Computed values

Task: estimate the r2SCAN result for the (100) surface of t-HfO2 (HfO2-terminated, with HfO2 beneath).
Answer: outward displacement of the outermost Hf atoms relative to the slab centre -0.17 angstrom and outward displacement of the outermost O atoms relative to the slab centre 0.16 angstrom

Q: What does r2SCAN give for the (101) surface of CuLaOS in P4/nmm (S-terminated, with CuO beneath)?
A: The outward displacement of the outermost S atoms relative to the slab centre is -0.16 angstrom.

Task: estimate the r2SCAN result for the (10-11) surface of InZr2N in R-3m (terminated by half a layer of N, with Zr beneath).
Answer: outward displacement of the outermost N atoms relative to the slab centre -0.23 angstrom

Task: estimate the r2SCAN result for the (001) surface of Ru2YP2 in I4/mmm (terminated by half a layer of Y, with P beneath).
Answer: outward displacement of the outermost Y atoms relative to the slab centre -0.29 angstrom

Task: estimate the r²SCAN+rVV10 result for the (20-1) surface of Zr5Te8 in C2/m (terminated by half a layer of Zr, with 4 Te beneath).
Answer: outward displacement of the outermost Zr atoms relative to the slab centre -0.48 angstrom

Q: What does r2SCAN give for the (20-1) surface of Rb2PaF7 in C2/c (ending in half a plane of F over half a plane of F and F)?
A: The outward displacement of the outermost F atoms relative to the slab centre is -0.26 angstrom.

Task: estimate the r2SCAN result for the (110) surface of TiRb3F7 in P4/mbm (terminated by half a layer of Rb2F2, with Rb beneath).
Answer: outward displacement of the outermost Rb atoms relative to the slab centre -0.43 angstrom and outward displacement of the outermost F atoms relative to the slab centre -0.36 angstrom

Task: estimate the r2SCAN result for the (010) surface of Ti4MgN5 in Immm (Ti4MgN5-terminated, with Ti4MgN5 beneath).
Answer: outward displacement of the outermost Mg atoms relative to the slab centre 0.09 angstrom, outward displacement of the outermost Ti atoms relative to the slab centre -0.12 angstrom and outward displacement of the outermost N atoms relative to the slab centre 0.03 angstrom

Task: estimate the r2SCAN result for the (10-1) surface of AuAsO4 in C2/c (O-terminated, with O and AuAs beneath).
Answer: outward displacement of the outermost O atoms relative to the slab centre -0.35 angstrom

Q: What does r²SCAN+rVV10 give for the (110) surface of Rb2SiAs2 in Ibam (Rb-terminated, with As beneath) (remark: The ionisation energy lies outside the usual range, so it may be wrong)?
A: The outward displacement of the outermost Rb atoms relative to the slab centre is -0.13 angstrom.

Task: estimate the r2SCAN result for the (111) surface of Co2Al9 in P21/c (ending in Al over Al and 2 Al).
Answer: outward displacement of the outermost Al atoms relative to the slab centre -0.12 angstrom

Task: estimate the r2SCAN result for the (10-10) surface of Zr3Al3C5 in P63/mmc (ending in 2 C (out of Zr2Al2C3) over Zr2Al2C (out of Zr2Al2C3) and Zr2Al2C4).
Answer: outward displacement of the outermost C atoms relative to the slab centre -0.41 angstrom

Q: What does r2SCAN give for the (100) surface of Ti3P-type Ta3Si (Ta-terminated, with Si and Ta beneath)?
A: The outward displacement of the outermost Ta atoms relative to the slab centre is -0.34 angstrom.

Q: What does r²SCAN+U give for the (100) surface of double perovskite WNiSr2O6 in I4/m (O-terminated, with O beneath)?
A: The outward displacement of the outermost O atoms relative to the slab centre is -0.19 angstrom.

Task: estimate the r2SCAN result for the (001) surface of NbZrO4 in C2/m (O-terminated, with NbO2 beneath).
Answer: outward displacement of the outermost O atoms relative to the slab centre 0.03 angstrom

Task: estimate the r2SCAN result for the (001) surface of wittichenite (Cu3BiS3) (Cu-terminated, with S beneath).
Answer: outward displacement of the outermost Cu atoms relative to the slab centre -1.23 angstrom